Formula  Space group  Case  Functional  Mean Si–P distance over 4 neighbors of the defect Si atom in a 64-site cell with one k-point [angstrom]
zinc-blende InP  F-43m, #216  Si–vacancy complex (Si_In–V_In), defect charge -1, C1 point symmetry  RPBE at r2SCAN's lattice  2.311